Calculated properties

CaGd2Al4SiO12 (I41/acd) by PBEsol, at the excited state's structure → depth of Ce³⁺'s 5d level below the conduction band 0.78 eV
La7Gd9Si8O40 (P1) by r2SCAN+U, at the excited state's structure → depth of Ce³⁺'s 5d level below the conduction band 0.73 eV